First-principles data

At the RPBE level, the MnP-type PtSi(010) / 3 O atoms per nm² / MnP-type PtSi(010) junction (listed from the bottom up, close-packed rows parallel) (remark: the same calculation in r2SCAN missed its lab check; an idealized interface; the parted faces rebuild; a lower structure may exist) shows a work of separation W$_{sep}$ at the weakest plane of 1.78 J m⁻².
According to r2SCAN-D4//ωB97X-D3(BJ), the S(OH)⁺ + O + 2e⁻ channel in electron ionization of gaseous SO(OH) (remark: not checked against measurements) has an E$_{th}$ (thermochemical, 0 K) of 14.46 eV.
At the r2SCAN + a Boltzmann size-effect model level, LuRh$_3$B$_2$ (lutetium rhodium boride) (P6/mmm) ((10$\bar{1}$0) surface orientation, [0001] transport direction, no grain boundaries, purely diffuse surface scattering) (remark: not checked against measurements; its bulk resistivity comes from a calculation that missed its lab check) shows a 295 K resistivity of a 5 nm-thick film of 18.9 uOhm cm, a 295 K resistivity of a 10 nm-thick film of 17.4 uOhm cm and a 295 K resistivity of a 20 nm-thick film of 16.6 uOhm cm.
According to B2GP-PLYP-D3(BJ)//ωB97X-D3(BJ), gaseous BH3(PH3) (name: trihydrido(phosphine)boron) (remark: not checked against measurements) has a VIE of 11.15 eV and an adiabatic ionization potential of 9.44 eV.
At the DFT (PBEsol) level, TiO$_2$ in the rutile structure with Al on 4 of the Ti sites and vacancies on 2 of the O sites in 12 formula units (one quasi-random cell, stress-free, space group Pm, the ideal rutile cell's axes a ≤ b) (remark: not checked against measurements) shows an a-axis lattice constant of 4.547 Å, a unit cell parameter b of 4.547 Å, a lattice constant c of 2.931 Å, a V$_f$.u. of 30.25 Å3 and a largest absolute difference between a cell angle and 90° of 3.1 deg.
At the PBE0-D3(BJ)//ωB97X-D3(BJ) level, the gas-phase dissociative ionization e⁻ + GaMe(NEt2) → GaMe + NEt2⁺ (rearranged) + 2 e⁻ (remark: not checked against measurements) shows an E$_{th}$ (thermochemical, 0 K) of 6.67 eV.
At the transition-state theory on r2SCAN+rVV10 level, the reaction O-H* + Hf(NEtMe)4 → O-Hf(NEtMe)3* + HNEtMe (Hf(NEtMe)4 = tetrakis(ethylmethylamido)hafnium) at a full inhibitor layer of butylphosphonic acid (bound by BuPO3H2 + OH* → PC4H10O3* + H2O; 3.3 per nm²), less one molecule per cell, on amorphous HfO$_2$ with 6.7 OH per 100 Å² of surface (lateral cell area 1.19 nm², under 10 Pa of gas) (remark: not checked against measurements; one patch of a glass that a learned potential made; with estimated vibrations) shows a log10 of the net rate per site in s⁻¹ at 150 °C, for this reaction in the absence of competing ones of 2.3, a log10 of the net rate per site in s⁻¹ at 250 °C, for this reaction in the absence of competing ones of 0.6 and a log10 of the net rate per site in s⁻¹ at 350 °C, for this reaction in the absence of competing ones of -0.7.
According to HSE06 on r2SCAN geometries, an O atom (bonded to 3 Ga; 2.74 Å from the defect) at an O vacancy holding one H (charge -1; as H on metal; the missing O was bonded to 4 Ga; nearest metals Ga at 1.2 Å, Ga at 1.5 Å, Ga at 3.2 Å, Ga at 3.4 Å and Ga at 3.4 Å) in amorphous Ga2O3 (remark: such values missed their lab check; a learned potential made the glass; metals trap two of the electrons, and in HSE06 such forms are almost never as stable as charge +1) has an electric quadrupole coupling constant C_Q of the O-17 nucleus of 5.67 MHz.
According to non-spin-polarized r2SCAN+rVV10//rev-vdW-DF2 in VASP, Ru(CH$_2$CHCH$_2$)(ads) → Ru(ads) + CH$_2$CHCH$_2$(ads) on Ru(0001) (remark: the same calculation in rev-vdW-DF2 missed its lab check; these minima needn't be the lowest) has a ΔE‡_fwd relative to the local minimum adjoining the TS on the reactant side of 0.137 eV and a reverse barrier height measured from the first local minimum past the saddle point of -0.007 eV.
At the r2SCAN+rVV10 level, the reaction Hf(NMe2)4 → C8H23HfN4* + H* (by C-H scission; Hf(NMe2)4 = tetrakis(dimethylamido)hafnium) at a full inhibitor layer of pyridine (bound by pyridine → C5H4N* + ½ H2; 4.7 per nm²), less one molecule per cell, on Cu (111), bare (lateral cell area: 1.48 nm²) (remark: not checked against measurements; a product has no bond to the surface, and might desorb) shows a reaction energy to the adsorbed products, relative to the separated reactants of 0.23 eV.
At the rev-vdW-DF2 level, *CH$_2$CH → *C$_2$H$_2$ + *H on the Ni/Si-terminated NiSi(111) facet (remark: not checked against measurements) shows a ΔE of reaction with adsorbates at infinite separation of 0.23 eV.
In experiments on Ni2Si (Pnma), the work function is 4.79 eV (polycrystal). According to rev-vdW-DF2, the (102) surface of Ni2Si (Pnma) (outer planes as cut: Si/Ni/Ni/Ni2 at depths of 0.0/0.2/0.7/1.1 Å, axes: 5.0 × 3.7 × 7.0 Å) (remark: not checked against measurements) has an electron work function of 5.06 eV.
At the rev-vdW-DF2 on r2SCAN+rVV10 geometries level, the reaction Si-Si + HF → Si-F + H-Si of one molecule with one Si-Si bond in hydrogenated amorphous silicon (a-Si:H) containing 10% hydrogen (H$_{12}$Si$_{108}$ supercell) (cleaving one typical 2.37 Å bond, attacked Si 4-fold and leaving Si 4-fold coordinated by Si, angles to the bond at the leaving atom 90°, 96° and 116°) (remark: the same calculation in r2SCAN+rVV10 missed its lab check on reaction energies; a learned potential made the glass; some cells of the glass have a lower form) shows a product-state energy with the free molecule plus empty glass as the zero of energy (negative = more stable) of -0.39 eV.
At the hybrid DFT (HSE06) level, LaRhGe$_2$ (lanthanum rhodium germanide) (Cmcm) (r2SCAN cell and atomic positions, with b > a > c) shows a ballistic conductance per unit area across the (001) plane of 0.641 ×10¹⁵ S/m², a ballistic conductance per unit area across the (100) plane of 0.555 ×10¹⁵ S/m², a ballistic conductance per unit area across the (010) plane of 0.259 ×10¹⁵ S/m², a ballistic conductance per unit area across the (110) plane of 0.544 ×10¹⁵ S/m², a ballistic conductance per unit area across the (101) plane of 0.595 ×10¹⁵ S/m² and a ballistic conductance per unit area across the (011) plane of 0.626 ×10¹⁵ S/m².
According to r2SCAN+rVV10, Br-substituted GaN(0001) (2.9 OH replaced per nm², top Ga initially 75% OH-capped and 25% H$_2$O-capped) (lateral cell area of 1.05 nm²) (remark: a rebuilt layer, which a real surface needn't reach; from a provisional projection; the polar slab has an unscreened field; the starting surface has a lower form) has a mean ICOHP of the intact Ga–N back bonds before modification, for surface Ga bonded to 1 Br of the added atoms of -5.64 eV and a mean ICOHP of the intact Ga–N back bonds after modification, for surface Ga bonded to 1 added Br of -5.66 eV.
According to hybrid DFT (HSE06), interstitial Fe inside the layer in free-standing monolayer 2H-MoSe2 (remark: the same atoms are lower as another defect; may be a broken-symmetry spin state; such sites, shapes and spins missed their lab check) has a total magnetic moment (spin only) in charge state -1 of 1 Bohr magnetons.
At the PBEsol (partly with r2SCAN force constants) + T-matrix and Boltzmann transport level, Sb on B's site in BN (F-43m) (charge +1, 1 unpaired electron, no free-carrier scattering, 1e20 defects/cm³) (remark: the same calculation in r2SCAN missed its lab check on dopants that give free carriers; the defect's scattering is probably a little low; leaves out scattering by the defect's spin or reorientation; from a small supercell, whose images affect the defect strongly) shows a mean defect scattering rate of 3 THz phonons of 16 ns⁻¹, a mean defect scattering rate of 4 THz phonons of 240 ns⁻¹, a mean defect scattering rate of 6 THz phonons of 160 ns⁻¹, a mean defect scattering rate of 8 THz phonons of 68 ns⁻¹, a mean defect scattering rate of 12 THz phonons of 100 ns⁻¹ and a mean defect scattering rate of 16 THz phonons of 140 ns⁻¹.
At the transition-state theory on ωB97M-V//r2SCAN+rVV10 with a CCSD(T) cluster correction level, the etch step (*O)3Si(OH) + HF(g) + HF(g) → (*O)3SiF + HF(g) + H2O(g) (HF replacing OH, with a second HF as the proton's relay) on amorphous SiO$_2$ slab with an areal density of 4.1 OH per nm² (Si site with initial Si–O bond lengths of 1.60, 1.63, 1.64 and 1.64 Å, cell area 1.45 nm²) (remark: r2SCAN+rVV10 missed its lab check on barriers; one patch of a glass that a learned potential made; one site of one small amorphous model; the products lie above the transition state; the surface is metastable, as it has a lower form) shows a log10 of the rate constant (s⁻¹) from the adsorbed state at 25 °C of -3.5, a log10 of the rate constant (s⁻¹) from the adsorbed state at 250 °C of 2.8 and a log10 of the rate constant (s⁻¹) from the adsorbed state at 600 °C of 6.0.
At the DFT (r2SCAN) level, the 13 O atoms (those within 4 Å of the defect) at an O vacancy (charge 0; the missing O was bonded to 3 In; nearest metals In at 1.8 Å, In at 1.8 Å, In at 3.0 Å, In at 3.2 Å and In at 3.5 Å) in amorphous 10:1:1 indium-gallium-zinc oxide (remark: not checked against measurements; a learned potential made the glass) shows an average defect-induced change in the initial-state O 1s binding energy of the same atoms of -0.07 eV.
According to rev-vdW-DF2//r2SCAN+rVV10, a neutral Zn atom on Al's site in clean AlAs(110) (1.36 nm² cell) (remark: r2SCAN+rVV10 missed its lab check; may include the trapping of the dopant's carrier) has a surface segregation energy from the 6th atomic layer, negative if favorable of -0.42 eV, a segregation energy, 6th atomic layer → 2nd atomic layer (negative = favourable) of 0.06 eV, an E(layer 3) − E(layer 6) of -0.02 eV and an E$_{seg}$, 6th → 4th layer (negative if favorable) of 0.00 eV.
According to DFT (r2SCAN), an O atom (bonded to 1 In and 3 Zn at 1.94 to 2.13 Å) in amorphous In-Ga-Zn oxide (In:Ga:Zn = 1:1:4) (defect-free, quenched sample 2) (remark: such values missed their lab check; a learned potential made the glass) has an electric quadrupole coupling constant C_Q of the O-17 nucleus of -2.56 MHz and a quadrupolar asymmetry parameter η$_Q$ of 0.77.
According to hybrid DFT (HSE06), an O vacancy near the interface of SiO$_2$ on Si-strained Si$_{0.5}$Ge$_{0.5}$(001) (distance to interface 2 = 2.1 Å, in a-SiO$_2$, Si coordination number 2) (remark: one site in one model; the defect moves or rebonds away from this site; this method missed its lab check) has a Fermi contact coupling of 29Si at the atom carrying the most spin, charge state +1 of -1193.7 MHz.
At the TASK on r2SCAN geometries level, InGaZnO4 (R3m) with Ta on 6.25% of the Ga sites (7.7×10²⁰ cm⁻³) (crystal with Ga and Zn in separate layers, periodic array of neutral dopants, at the undoped r2SCAN lattice, no spin-orbit coupling) (remark: the same calculation in HSE06 missed its lab check) shows a theoretical band-gap change ΔE$_g$ for jellium electron doping of the pure host to the same carrier concentration of -0.039 eV, an increase in the absorption threshold energy on adding the same number of electrons to the undoped host in jellium of 1.337 eV, a m*$_e$,opt of the undoped host at matched carrier density with jellium compensation of 0.503 m0 and a bare plasma frequency ω$_p$ of the dopant-free host with equally many electrons in jellium of 2.05 eV.
According to LAK on r2SCAN geometries, an O atom (bonded to 3 In; 3.18 Å from the defect) at an O vacancy holding one H (charge +1; as H on metal; the missing O was bonded to 4 In; nearest metals In at 1.9 Å, In at 2.2 Å, In at 2.3 Å, In at 2.5 Å and In at 3.7 Å) in a-In$_2$O$_3$ (remark: such values missed their lab check; a learned potential made the glass) has an electric quadrupole coupling constant C_Q of the O-17 nucleus of 4.57 MHz.
According to r2SCAN + a Boltzmann size-effect model, Ru$_2$Si (ruthenium silicide) (Pnma) ((111) surface orientation, in-plane transport direction orthogonal to [1$\bar{1}$0], no grain boundaries, purely diffuse surface scattering) (remark: not checked against measurements; its bulk resistivity comes from a calculation that missed its lab check) has a 295 K resistivity of a 5 nm-thick film of 61.3 uOhm cm, a 295 K resistivity of a 10 nm-thick film of 52.9 uOhm cm and a 295 K resistivity of a 20 nm-thick film of 48.8 uOhm cm.
At the HSE06 on r2SCAN geometries level, an In atom (bonded to 5 O and 1 H; to 6 O without the defect; 2.08 Å from the defect) at an O vacancy holding two H (charge 0; as two H on metals; the missing O was bonded to 2 In and 2 Zn; nearest metals Zn at 1.8 Å, Zn at 2.0 Å, In at 2.2 Å, Ga at 3.4 Å and Ga at 3.5 Å) in amorphous InGaZnO$_4$ quenched at 270 K/ps (remark: such values missed their lab check, which had only other elements; a learned potential made the glass; includes a lasting rearrangement of the glass) shows a ¹¹⁵In C_Q of 245 MHz.
According to transition-state theory on rev-vdW-DF2//r2SCAN+rVV10, the reaction H* + H* → H2(g) (recombinative desorption) at neighbouring atoms of two dimers in one row (Si-H and Si-H) on H-covered pseudomorphic Si$_{0.75}$Ge$_{0.25}$(001)-2×1 with the in-plane lattice of Si, film strain −1.0% (2.36 nm² slab cell) (remark: r2SCAN+rVV10 missed its lab check on barriers; one random arrangement of the alloy) has a log10 k (k in s⁻¹) at 400 °C of -1.2, a log10 k (k in s⁻¹) at 600 °C of 2.4, a log10 k (k in s⁻¹) at 800 °C of 4.6 and a log10 k (k in s⁻¹) at 1000 °C of 6.2.
At the B2GP-PLYP-D3(BJ)//ωB97X-D3(BJ) level, the gas-phase dissociative electron attachment e⁻ + Si(OH)2(OEt) → Si(OH)(OEt) + OH⁻ (remark: not checked against measurements) shows an E$_{th}$ (thermochemical, 0 K) of 1.66 eV.
At the transition-state theory on r2SCAN+rVV10 level, a single W adatom on Au(111) (remark: this method missed its lab check on barriers; the adatom is metastable, as it's lower once it enters or rearranges the surface; the prefactor is assumed, and may be tenfold off) shows an atomic exchange rate per path, adatom with surface atom, at 25 °C of 4.4e+07 s⁻¹, an atomic exchange rate per path, adatom with surface atom, at 100 °C of 3.7e+08 s⁻¹, an atomic exchange rate per path, adatom with surface atom, at 250 °C of 4.3e+09 s⁻¹ and an atomic exchange rate per path, adatom with surface atom, at 400 °C of 1.6e+10 s⁻¹.
At the r2SCAN+rVV10//rev-vdW-DF2 level, the fragmentation of a C6 chain adsorbed on Al-terminated Al$_3$Ta(110) into surface-bound CCCC and C2 (chain-C6: a chain of bare carbon atoms) (remark: not checked against measurements) shows a ΔE of reaction with adsorbates at infinite separation of 0.63 eV.
According to DFT (PBEsol), La$_2$Zn$_3$Ge$_6$ (lanthanum zinc germanide) (Cmcm) (r2SCAN cell and atomic positions, with b > a > c) has a ballistic conductance per unit area across the (111) plane of 0.280 ×10¹⁵ S/m².
At the a collision-limit estimate on r2SCAN-D4//PBE0-D3(BJ) level, the gas-phase reaction GeH2(NH2Me) → GeH2 + MeNH2 (remark: not checked against measurements) shows a log10(k∞,max/s⁻¹) at 200 °C of 3.9, a log10(k∞,max/s⁻¹) at 300 °C of 6.2 and a log10(k∞,max/s⁻¹) at 400 °C of 7.8.